Simulation summary

hybrid DFT (HSE06) run on ZnGaInO₄ (P2/m, No. 10), O–Hf complex (Oᵢ–Hf(In)), Ga and Zn ordered in rows, charge 0, spin 1/2, on the In site with 6 O at a mean 2.19 Å, about Cs symmetry, nucleus: Zn with 6 O at 2.02 to 2.26 Å, 2.07 Å from the atom with the most spin (remark: this charge is never the stable one) finished: quadrupole coupling eQVzz/h of ⁶⁷Zn = 15.0 MHz, field-gradient asymmetry η = 0.47, net spin on the atom (in its Voronoi cell) = -0.005 electrons, net s spin on the atom (in its PAW sphere) = -0.006 electrons, net p spin on the atom (in its PAW sphere) = -0.005 electrons, net d spin on the atom (in its PAW sphere) = 0.006 electrons
DD-PBE0 on HSE06 geometries run on ZnO, missing Zn atom (v(Zn)), charge -1, spin 1/2, about Cs symmetry, nucleus: Zn with 4 O at 1.96 to 1.98 Å, 3.56 Å from the atom with the most spin finished: quadrupole coupling eQVzz/h of ⁶⁷Zn = -2.23 MHz, net spin on the atom (in its Voronoi cell) = -0.001 electrons